Q: What does SCAN give for PtMn (space group P4/mmm) (+1.5% biaxial strain in the (110) plane)?
A: The net spin moment is 0.00 Bohr magnetons per atom.

Q: What does WC give for CsNdS2 (space group P63/mmc) (+3% biaxial strain in the (0001) plane)?
A: The net spin moment is 0.75 Bohr magnetons per atom.

Task: estimate the HSE12s result for MoVS2Se2 (space group P3m1) (at 1 GPa).
Answer: net spin moment 0.17 Bohr magnetons per atom

Task: estimate the EV93 result for NiZrF6 (space group R-3, #148).
Answer: net spin moment 0.25 Bohr magnetons per atom